Calculated properties

Task: estimate the PBEsol result for tetragonal BaKI2Br in P4/mmm (1.5 GPa).
Answer: enthalpy with the Pmmm phase taken as zero 45.75 meV per atom